crystal & symmetry & case & theory & remark & result \\
\hline
half-Heusler NbRhSn & - & +1.5% [111] uniaxial strain, lateral dimensions fixed & r²SCAN & - & mean nearest-neighbor separation 2.677 Å; shortest center-to-vertex distance in the Rh coordination polyhedron 2.674 Å; distance from Rh to its farthest first-shell neighbor 2.714 Å \\
D1a TiCu4 & - & - & HSE06 & - & density of states within about 0.2 eV of the Fermi energy 0.352 states/eV per atom \\
tetragonal ZrNbMo & I4mm & - & r²SCAN & - & density of states within about 0.2 eV of the Fermi energy 1.151 states/eV per atom; ⟨v_F⟩ 3.388 10⁵ m/s; direction-averaged ω_p 5.138 eV; in-plane Drude plasma frequency 5.599 eV; c-axis Drude plasma frequency 4.061 eV; ρ × λ (directional average) 8.226 10⁻¹⁶ Ω m² \\
KGeAs & R3m & - & r²SCAN & - & formation energy per atom -0.40 eV per atom \\
monoclinic Ag2PbGeS2Se2 & C2 & - & HSE06 & - & calculated smallest valence-to-conduction band gap at the same k-point 2.374 eV; directional harmonic mean hole mass ⟨1/m_h*⟩⁻¹ 0.655 m_0 \\
tetragonal SrSnN2 & I-42d & - & SOGGA & - & average electron effective mass 0.21 m_0 \\
rhombohedral Ba3ZnO4 & R-3c & - & LDA & - & volume per atom 17.5 Å^3/atom \\
monoclinic AgIn2Ga & Cm & - & PET-OMAD-S (machine-learned potential) & without LO-TO splitting & highest-frequency Γ mode without LO–TO splitting 176 cm-1 \\